Computed values

| Compound | Symmetry | Case | Method | Remark | Result |
|---|---|---|---|---|---|
| Li3Ba2Se2Te2 | I4/mmm | - | PET-OMAD-S (machine-learned potential) | - | lowest ω_opt(Γ) (< 0 if imaginary) -241.3 1/cm |
| PbS2 | P4/nmm | on the lattice of NpS2 | DFT-PBEsol | - | lowest ω_opt(Γ) (< 0 if imaginary) -30.60 1/cm |
| C10H16O5 | P1 | at 2 GPa | r2SCAN+D3(BJ) | - | lowest ω_opt(Γ) (< 0 if imaginary) 75.91 1/cm |
| FeNi3S4 | P-43m | - | DFT-PBEsol | - | lowest ω_opt(Γ) (< 0 if imaginary) 119.0 1/cm |
| Ni4Pt3Fe4Mn | Pmmm | - | MACE-MPA-0 (machine-learned potential) | - | lowest ω_opt(Γ) (< 0 if imaginary) 76.82 1/cm |
| Nb3MnSi2Sn2 | P-6m2 | - | PET-OMat-S (machine-learned potential) | - | lowest ω_opt(Γ) (< 0 if imaginary) 53.54 1/cm |
| Al3Cu2Ir2 | I4mm | - | PET-OMat-S (machine-learned potential) | - | lowest ω_opt(Γ) (< 0 if imaginary) 76.97 1/cm |
| ZrAu3NaSe2S2 | Cmm2 | - | DFT-PBEsol | - | lowest ω_opt(Γ) (< 0 if imaginary) 18.99 1/cm; photon energy at which the absorption coefficient reaches 10 μm⁻¹ 1.827 eV; reflectivity at 589 nm 32.33 %; refractive index at 589 nm 3.420; extinction coefficient at 589 nm 0.823; refractive index at 193 nm 2.259 |
| O3-CrLiO2 | - | -0.8% uniaxial strain along [0001] | MACE-MPA-0 (machine-learned potential) | not the ground state | lowest ω_opt(Γ) (< 0 if imaginary) 158.4 1/cm |
| LiTiIrSn | F-43m | - | optPBE-vdW | - | lowest ω_opt(Γ) (< 0 if imaginary) 161.8 1/cm |
| CsIF | I4/mmm | - | DFT-PBEsol | - | lowest ω_opt(Γ) (< 0 if imaginary) 31.81 1/cm; average ε∞ 3.241; static refractive index n(0) averaged over directions 1.800 |
| GaCa3 | P4/mmm | - | DFT-PBEsol | - | lowest ω_opt(Γ) (< 0 if imaginary) 86.66 1/cm |
| GaCoMnTi | F-43m | - | DFT (LDA) | - | lowest ω_opt(Γ) (< 0 if imaginary) 229.6 1/cm |
| C18H10Cl2O2Se2 | P-1 | - | MACE-MPA-0+D3(BJ) (machine-learned potential) | - | lowest ω_opt(Γ) (< 0 if imaginary) 47.93 1/cm |
| Ni5Pt6Co | Immm | - | EAM (force field) | - | lowest ω_opt(Γ) (< 0 if imaginary) 66.84 1/cm |
| SnNiLuLi | F-43m | - | DFT-PBEsol | - | lowest ω_opt(Γ) (< 0 if imaginary) 149.1 1/cm |